Computed values

Q: What does rVV10 give for F1 Ga1 O1 [No. 160] (under 6 GPa)?
A: The lowest optical phonon at the zone centre (negative if imaginary) is 199.8 cm⁻¹.

Q: What does DFT-LDA give for F4 K3 Rb1 [No. 65] (remark: doubtful)?
A: The hole mass (harmonic mean over directions) is 2.911 m_e.

Q: What does PET-OMAD-S (machine-learned potential) give for Al1 Lu3 N1 [No. 221] (remark: without LO-TO splitting)?
A: The highest zone-center phonon frequency is 423 cm⁻¹.

Q: What does PET-OMAD-S (machine-learned potential) give for Al3N2As [P63mc]?
A: The lowest optical phonon at the zone centre (negative if imaginary) is 48.89 cm⁻¹.

Task: estimate the r2SCAN+SOC result for Ba1 Cu1 Sn3 [No. 107].
Answer: volume 26.9 Å³ per atom

Task: estimate the r2SCAN+rVV10 result for HgZnSe2 [R3m] (remark: doubtful: the gap is so narrow that the bands may be crossed or inverted).
Answer: computed band gap 0.09 eV

Q: What does DFT (PBEsol) give for S4 Se1 Sn5 [No. 166]?
A: The lowest optical phonon at the zone centre (negative if imaginary) is 19.99 cm⁻¹.

Task: estimate the rVV10 result for NbZrSnSe6 [R3].
Answer: elastic constant C33 37.15 GPa, elastic constant C44 10.25 GPa and Poisson's ratio (Hill average) 0.268

Q: What does HSE06 hybrid DFT give for La2 O6 Sn1 Sr1 [No. 146]?
A: The computed smallest direct gap is 5.444 eV.

Task: estimate the DFT-LDA result for In1 Mg2 Sr1 [No. 216] (remark: without LO-TO splitting).
Answer: highest zone-center phonon frequency 204 cm⁻¹

Task: estimate the r2SCAN meta-GGA result for Bi2 Hf3 Nb1 P2 [No. 156].
Answer: density 11.04 g/cm³, mean distance to the nearest neighbour 2.650 Å, lattice constant a 3.814 Å, lattice constant c 13.23 Å and mean distance from the Nb site to its 3 nearest neighbours 2.499 Å

Q: What does r2SCAN meta-GGA give for Al4 As3 Ga1 P2 [No. 119]?
A: The volume is 21.9 Å³ per atom.